compound, symmetry, case, functional, formation energy [eV]
SnGe₃Si₂N₈, Pm, "point defect Sn_Si⁰ (site 2 of 2), 42-atom simulation cell, with respect to the elemental phases", GGA-PBEsol, 3.73